orthorhombic Cs2AgSb (space group No. 63); r²SCAN; crystallographic density D_x: 4.84 g/cm³; formation energy with respect to competing phases: -22 meV/atom; atomisation energy per atom: 2.20 eV atom⁻¹
trigonal ZnInTe (space group No. 156); r2SCAN+rVV10; crystallographic density D_x: 5.91 g/cm³; formation energy with respect to competing phases: 76 meV/atom; atomisation energy per atom: 2.56 eV atom⁻¹; total DOS at the Fermi energy: 0.17 per eV per atom
monoclinic TiO(SO3) (space group No. 14); r2SCAN+U+rVV10; crystallographic density D_x: 3.14 g/cm³; formation energy with respect to competing phases: 104 meV/atom
Na3Ni2RuO6 (space group Fddd); r2SCAN+U; crystallographic density D_x: 5.11 g/cm³; formation energy with respect to competing phases: 20 meV/atom